DFT results

1. Ti3P-type Nb3Si (P42/n, #86), C at an interstitial site: DFT-r2SCAN binding energy of a single interstitial C atom 0.03 eV, effective volume of one added carbon atom 6.7 Å^3, change in total magnetic moment of the cell on adding one C atom 0.00 Bohr magnetons
2. tetragonal In5NiEu (P4/mmm, #123), C at an interstitial site: DFT-r2SCAN binding energy of a single interstitial C atom -2.72 eV, effective volume of one added carbon atom 10.0 Å^3, change in total magnetic moment of the cell on adding one C atom 0.00 Bohr magnetons
3. Pt3Si2 (Cmcm), interstitial C: DFT-r2SCAN (remark: sensitive to the k-mesh) binding energy of a single interstitial C atom -2.66 eV
4. C40 niobium disilicide (P6222, #180), C at an interstitial site: DFT-r2SCAN binding energy of a single interstitial C atom -3.01 eV, effective volume of one added carbon atom 3.1 Å^3, change in total magnetic moment of the cell on adding one C atom 0.00 Bohr magnetons
5. tetragonal Ru2CaB2 (I4/mmm, #139), C at an interstitial site: DFT-r2SCAN (remark: with one B atom pushed out of its site, with the framework broken) binding energy of a single interstitial C atom -1.31 eV
6. rhombohedral In2Ti2N (R-3m, #166), C at an interstitial site: DFT-r2SCAN binding energy of a single interstitial C atom -1.85 eV, effective volume of one added carbon atom 0.9 Å^3, change in total magnetic moment of the cell on adding one C atom 0.00 Bohr magnetons
7. cubic W3Ti (Fm-3m, #225), C at an interstitial site: DFT-r2SCAN binding energy of a single interstitial C atom -0.02 eV, effective volume of one added carbon atom 7.6 Å^3, change in total magnetic moment of the cell on adding one C atom 0.00 Bohr magnetons
8. monoclinic GaCo4Fe (C2/m, #12), C at an interstitial site: DFT-r2SCAN binding energy of a single interstitial C atom -1.90 eV, effective volume of one added carbon atom 7.1 Å^3, change in total magnetic moment of the cell on adding one C atom -2.56 Bohr magnetons
9. monoclinic CdHg2Te3 (Cc, #9), C at an interstitial site: r²SCAN+rVV10 binding energy of a single interstitial C atom -4.90 eV, effective volume of one added carbon atom -4.3 Å^3, change in total magnetic moment of the cell on adding one C atom 0.00 Bohr magnetons
10. orthorhombic dinickel silicide (Pnma, #62), C at an interstitial site: DFT-r2SCAN binding energy of a single interstitial C atom -2.84 eV, effective volume of one added carbon atom 8.9 Å^3, change in total magnetic moment of the cell on adding one C atom 0.00 Bohr magnetons
11. tetragonal ZnRu2Sc3 (P4/mmm, #123), C at an interstitial site: DFT-r2SCAN binding energy of a single interstitial C atom -0.35 eV, effective volume of one added carbon atom 12.3 Å^3, change in total magnetic moment of the cell on adding one C atom 0.00 Bohr magnetons
12. orthorhombic Sc3SbTe2 (Immm, #71), C at an interstitial site: r²SCAN+rVV10 binding energy of a single interstitial C atom -1.50 eV, effective volume of one added carbon atom 17.5 Å^3, change in total magnetic moment of the cell on adding one C atom 0.00 Bohr magnetons
13. Ba2HoCu2CoO7 (Pmmm), interstitial C: r²SCAN+U (remark: 4f moments left out) binding energy of a single interstitial C atom 0.03 eV, effective volume of one added carbon atom 35.9 Å^3, change in total magnetic moment of the cell on adding one C atom 0.00 Bohr magnetons
14. tetragonal niobium monophosphide (I41md, #109), C at an interstitial site: DFT-r2SCAN binding energy of a single interstitial C atom -3.04 eV, effective volume of one added carbon atom 6.5 Å^3, change in total magnetic moment of the cell on adding one C atom 0.00 Bohr magnetons
15. wurtzite magnesium telluride (P63mc, #186), C at an interstitial site: r²SCAN+rVV10 binding energy of a single interstitial C atom -5.20 eV, effective volume of one added carbon atom 13.7 Å^3, change in total magnetic moment of the cell on adding one C atom 2 Bohr magnetons
16. hexagonal Pd7B3 (P63mc, #186), C at an interstitial site: DFT-r2SCAN binding energy of a single interstitial C atom -2.56 eV, effective volume of one added carbon atom 10.2 Å^3, change in total magnetic moment of the cell on adding one C atom 0.00 Bohr magnetons